Task: estimate the r2SCAN+rVV10 result for rhombohedral GST124(0001) on top of rhombohedral CaPdF₆(011̄2).
Answer: W_sep 0.305 J m-2, shortest interfacial contact distance 2.76 Å and interfacial dipole -1.24 eV